With rev-vdW-DF2, we obtain for the reaction Rh(CH2CHCHCH2)(Cp)* + O* → Rh(CH2CHCCH2)(Cp)* + OH* on Rh(211) precovered with 7.9 O per nm² (lateral cell area: 1.78 nm²) (remark: this method missed its lab check on clean surfaces' barriers; the barrier may be too high, as the path starts above the reactants' lowest state; the layer rearranges into a higher form than its reference, and a lower one may exist; the clean surface's cell may differ in width; it binds differently on the clean surface) a change in apparent activation energy relative to the clean surface, both measured from the gas phase of 3.13 eV.
Calculations on the reaction SiH3Cl* → SiH2Cl* + H* on Si-terminated Mo3Si(110) precovered with 17.0 O per nm² (1.35 nm² cell) with rev-vdW-DF2 (remark: this method missed its lab check on clean surfaces' barriers; the layer has a lower arrangement that the search missed; the surface itself rearranges; counts from the reactant's rearranged layer; the top may be too high, as its layer is in a higher form than the reactant's; the search may have missed a lower arrangement of the layer; may include a further rebuilding of the surface; only an estimate, as no saddle converged; it binds differently on the clean surface) yield a change in apparent activation energy relative to the clean surface, both measured from the gas phase of 5.34 eV.
Calculations on the reaction Ru(dmpd)2* + O* → Ru(CH3C(CH2)CHC(CH2)CH2)(dmpd)* + OH* on Ru(10-15) precovered with 5.9 O per nm² (1.69 nm² cell, dmpd: 2,4-dimethylpentadienyl) with r2SCAN+rVV10//rev-vdW-DF2 (remark: the same calculation in rev-vdW-DF2 missed its lab check on clean surfaces' barriers; the layer rearranges into a higher form than its reference, and a lower one may exist; the search may have missed a lower arrangement of the layer; it binds differently on the clean surface; the clean surface's cell may differ in width) yield a change in apparent activation energy relative to the clean surface, both measured from the gas phase of 1.99 eV.
Calculations on the reaction Co(tmeda)Cl2* → Co(CH3N(CH3)CH2CHN(CH3)CH3)Cl2* + H* on Si-terminated CoSi2(111) precovered with 8.1 Cl per nm² (1.49 nm² cell, tmeda: tetramethylethylenediamine) with rev-vdW-DF2 (remark: this method missed its lab check on clean surfaces' barriers; the barrier may be far too high, as the path may not begin at the reactant's lowest pose; the surface itself rearranges; the clean surface was searched harder than the layer; it binds differently on the clean surface; the clean surface's value is doubtful) yield a change in apparent activation energy relative to the clean surface, both measured from the gas phase of 2.97 eV.
With r2SCAN+rVV10//rev-vdW-DF2, we obtain for the reaction Si2Cl6* → SiCl2SiCl3* + Cl* on Co/Si-terminated CoSi(100) precovered with 1.3 iPr-amd per nm² (1.56 nm² cell, iPr-amd: N,N'-diisopropylacetamidinate) (remark: the same calculation in rev-vdW-DF2 missed its lab check on clean surfaces' barriers; the slab's lower magnetic state isn't used; the clean surface's cell may differ in width) a change in apparent activation energy relative to the clean surface, both measured from the gas phase of 0.26 eV.
With optB88-vdW//rev-vdW-DF2, we obtain for the elementary step CH$_{3}$CH$_{2}$OH(ads) → CH$_{2}$CH$_{2}$OH(ads) + H(ads) on Mo(110) at a toluene precoverage of 1.1 nm⁻² (lateral cell area: 1.75 nm²) (remark: the same calculation in rev-vdW-DF2 missed its lab check on clean surfaces' barriers; the clean surface's cell may differ in width) a change in apparent activation energy relative to the clean surface, both measured from the gas phase of 0.15 eV.
Calculations on the reaction Si$_{2}$H$_{6}$* + F* → SiH$_{3}$SiH$_{2}$* + HF* on Si-terminated C54-TiSi$_{2}$(111) precovered with 15.4 F per nm² (lateral cell area: 1.36 nm²) with optB88-vdW//rev-vdW-DF2 (remark: the same calculation in rev-vdW-DF2 missed its lab check on clean surfaces' barriers; the layer has a lower arrangement that the search missed; the surface itself rearranges; the layer rearranges into a lower form than its reference; may include a further rebuilding of the surface; it binds differently on the clean surface) yield a change in apparent activation energy relative to the clean surface, both measured from the gas phase of 0.47 eV.
Calculations on the reaction CH3CH2OH* → CH3CH2O* + H* on Ir(111) precovered with 1.9 (Cp) per nm² (1.61 nm² cell) with RPBE//rev-vdW-DF2 (remark: the layer has a lower arrangement that the search missed; it binds differently on the clean surface; the clean surface's cell may differ in width) yield a change in apparent activation energy relative to the clean surface, both measured from the gas phase of 0.24 eV.